GGA-PBE gives tetragonal YB4 in P4/mbm, #127 a net spin moment of 0.00 μB per atom.
r²SCAN gives orthorhombic BeB2C2 in Pbcm, #57 a net spin moment of 0.00 μB per atom.
r²SCAN gives NaCaN in P4/mmm a net spin moment of 0.00 μB per atom.
PBE0 gives RbAl2F7 in P2/m a net spin moment of 0.00 μB per atom.